First-principles data

Compound; Case; Method; Remark; Substitutional impurity formation energy (μ_N set by gaseous NH3 minus 3/2 H2, μ_Rh by bulk solid Rh) [eV]; Impurity segregation energy, E(this site) − E(same site type 4.3 Å deep) [eV]
N_Rh defect 2.3 Å beneath the Al/Rh-terminated (110) surface of RhAl; relaxed N position: off-site; BEEF-vdW on rescaled rev-vdW-DF2 geometries; "the same calculation in rev-vdW-DF2 missed its lab check on pure metals; metastable, as the impurity lies lower away from the site"; 3.79; -0.44